First-principles data

Compound  Symmetry  System  Theory  Remark  Hole mass (harmonic mean over directions) [m_e]
tetragonal potassium metaniobate  -  -  DFT-PBE  doubtful  1.561
otavite (cadmium(II) carbonate)  -  -  PW91  -  1.671
ordered In₀.₅Ga₀.₅S  Pmn2₁  -  DFT-r2SCAN  -  0.497
ordered W₀.₅Mo₀.₅STe₀.₅Se₀.₅  P3m1  2/2 superlattice  PBE+D3(BJ)  doubtful: the gap is so narrow that the bands may be inverted  1.062
ordered Ga₀.₅Al₀.₅As₀.₇₅Sb₀.₂₅  C2  -  DFT-PBE  -  0.152
ordered Cs₀.₅Rb₀.₅CuS₂  Amm2  1/1 superlattice  r²SCAN+D3(BJ)  doubtful  1.415
NaMgSb  P4/nmm  -  DFT-PBEsol  -  0.390
Zn₂GeSe₂S₂  Fmm2  1/1 superlattice  DFT (LDA)  -  0.338
ceria (CeO2)  Fm-3m  -  mBJ  -  1.615
ordered CdPbS₀.₅Se₀.₅Te  Pm  1/1 superlattice  DFT-PBE  -  0.178
Sn2Pb2SSe3  Pm  2 + 2 superlattice  DFT-PBE  -  0.190
ordered KSn₀.₅Ge₀.₅Sb  P3m1  1/1 superlattice  DFT (LDA)  doubtful: the gap is so narrow that the bands may be inverted  0.228
BiSbSe₃  Cc  -  DFT-PBE  -  0.682
ideal beta-cristobalite GeO2  Fd-3m  -  GLLB-SC  doubtful  1.485
Ruddlesden–Popper Li₂SrNb₂O₇  I4/mmm  -  DFT-PBEsol  -  1.605
Cd₃STeSe  Pmm2  1/1 superlattice  RPBE  -  0.231